## the reaction MoOCl4* → MoOCl3* + Cl* on Si-terminated tetragonal MoSi2(112) precovered with 5.6 I per nm², 1.24 nm² cell
rev-vdW-DF2 results
remark: the surface itself rearranges; the layer rearranges into a higher form than its reference, and a lower one may exist; the search may have missed a lower arrangement of the layer
length of the breaking Mo-Cl bond in the transition state: 3.88 Å
absolute value of the transition-state imaginary frequency, frozen slab: 34 cm^-1
net Bader charge of the adsorbate at the transition state: -1.61 e
E_ZPE(TS) − E_ZPE(IS): -0.02 eV